DFT results

Formula; Case; Functional; Remark; ¹⁷O NMR quadrupolar coupling parameter C_Q [MHz]
melt-quenched amorphous InGaZnO₄ (quench rate 3 K/ps); "O atom (bonded to 1 In, 1 Ga and 1 Zn; to 2 In, 1 Ga and 1 Zn without the defect; 3.13 Å from the defect) at an O vacancy (charge +2; the missing O was bonded to 1 Ga and 2 Zn; nearest metals Ga at 2.0 Å, Zn at 2.1 Å, Zn at 2.7 Å, Ga at 3.1 Å and Ga at 3.1 Å)"; HSE06 on r²SCAN geometries; "such values missed their lab check; a learned potential made the glass; the structure isn't a minimum in HSE06; includes a lasting rearrangement of the glass"; -4.24